{"compound": "AlGa3GeO8", "space_group": "Cm", "method": "LDA", "remark": "doubtful: it includes the strain energy of another functional's geometry", "energy relative to the composition-weighted average of Ga4GeO8 and Al4GeO8 in their C2/m forms [meV/atom]": 4.202}